When the aluminum telluride Al₂Te₅ (I4/m) is calculated with PET-OMAD-S+D3(BJ) (machine-learned potential), the isotropic average of the lattice thermal conductivity tensor at 300 K is 2.779 W/(m K), the lattice thermal conductivity κ⊥ (normal to c) at 300 K is 2.696 W/(m K), the c-axis κ_lat at 300 K is 2.943 W/(m K) and the directionally averaged lattice thermal conductivity at 300 K without isotope scattering is 2.824 W/(m K).
We ran PBEsol+DMFT on the Mn-In compound MnIn (P6/mmm) (under uniaxial strain of +2% in the [112̄0] direction, other dimensions fixed) and found that its largest long-lived d-shell local moment in the paramagnetic state is 3.501 μB and its maximum short-time (τ = 0) d-shell moment is 3.650 μB.
When Mg3ZnO4 (Cmmm) (at 4 GPa) is calculated with r2SCAN, the mean atomic volume is 9 Å^3/atom.
When the Cu-Ni-Sn compound Cu₃Ni₃Sn₂ (Fmmm) is calculated with r2SCAN, the mean atomic volume is 13 Å^3/atom.